DFT results

Calculations on the sulfur-silicon pair (SAs–SiGa) in gallium monoarsenide (GaAs) (in the q = 0 charge state) with r2SCAN yield a q_Bader(Ga) averaged over 3 atoms 2.9 Å from the defect center of 0.78 e, a q_Bader(As) averaged over 3 atoms 3.4 Å from the defect center of -0.74 e, a q_Bader(As) averaged over 2 atoms 4.0 Å from the defect center of -0.66 e, a q_Bader(Ga) averaged over 5 atoms 4.3 Å from the defect center of 0.67 e, a q_Bader(As) averaged over 3 atoms 4.8 Å from the defect center of -0.65 e and a q_Bader(Ga) averaged over 3 atoms 5.5 Å from the defect center of 0.66 e. Calculations on the indium-hydrogen pair (In_Ga–H_i) in gallium mononitride (GaN) (in the q = -1 charge state) with r2SCAN yield a Bader atomic charge at a single Ga site (distance to defect centre: 3.5 Å) of 1.61 e.